HSE06@PBE predicts that a Se dopant on a Te site (Se_Te) (next to 3 Mo) in WMoTe4 in No. 187 (1 in every 16 substituted) has a calculated max. energy gap near EF of 1.151 eV and a calculated electronic gap between occupied and empty levels of 1.151 eV.
EAM (force field) gives Ti2AgAu3 in No. 74 a highest Gamma-point phonon wavenumber of the calculated cell of 240.6 1/cm.
TASK gives In2Al2N3P in No. 6 a DOS near EF (about ±0.4 eV) of 0.021 states/eV per atom.
PET-OMAD-S (machine-learned potential) predicts that the (11-20) surface plane of BaSrNCl in No. 160 (7.9 Å thin film) has a γ_surf of 0.52 J/m^2.
hybrid DFT (HSE06) gives a neutral vacancy on the Cu sublattice (V_Cu) (site 4 of 4) in MgY3Cu8 in No. 8 (36-atom supercell, elemental reference states) (remark: doubtful: it includes the strain energy of another functional's geometry) a formation enthalpy of 1.13 eV.
vdW-DF3-opt1 gives Cd2Mg3ZnS6 in No. 6 a calculated E_gap of 1.92 eV.
hybrid DFT (HSE06) gives a neutral Ca vacancy (next to 2 Ag, 6 Ca and 6 Pd) in Ca6Pd5Ag in Cmmm (36-atom cell) a DOS near EF (about ±0.4 eV) of 0.316 states/eV per atom.
rVV10 gives a neutral vacancy on the O sublattice (V_O) in ZnO in No. 61 (Zn-rich case, periodic cell with 32 atoms) (remark: doubtful: it includes the strain energy of another functional's geometry) a formation enthalpy of 0.34 eV.